Calculated properties

formula	case	method	remark	net Hf growth per cycle (100 °C) [atoms/nm²]	net N growth per cycle (100 °C) [atoms/nm²]	net Hf growth per cycle (200 °C) [atoms/nm²]	net N growth per cycle (200 °C) [atoms/nm²]	net Hf growth per cycle (300 °C) [atoms/nm²]	net N growth per cycle (300 °C) [atoms/nm²]
thermal ALD of HfN on Hf/N-terminated HfN(100) from HfBr4, then (CH3)2NNH2	doses: 10 Pa for 2 s then 100 Pa for 10 s, with 5 s purges	a mean-field microkinetic model on optB88-vdW//rev-vdW-DF2 (worse than guessing on published processes)	this model missed its lab check; the model lacks some of a nitride's states, so a lack of growth may be false; no growth of HfN; that may be false, as this functional puts deposition too far uphill	0.00	0.00	0.00	0.00	0.00	0.00